Simulation summary

TaNbCN in P3m1 was studied in r²SCAN, where its atomic volume equals 13.6 Å³/atom.
Ca2HfSnO6 in Pmm2 was studied in MACE-MPA-0 (machine-learned potential), where its atomic volume equals 13.9 Å³/atom.